{"compound": "bixbyite In2O3", "space_group": "Ia-3", "system": "C on O's site next to F on O's site, charge 0, spin 1/2, about C1 symmetry, nucleus: In with 4 O at 2.11 to 2.23 Å and 1 C at 2.17 Å, 2.17 Å from the atom with the most spin", "method": "r²SCAN on HSE06 geometries", "remark": "this charge is never the stable one; the sign means little, as η is near 1", "quadrupole coupling eQVzz/h of ¹¹⁵In [MHz]": -338}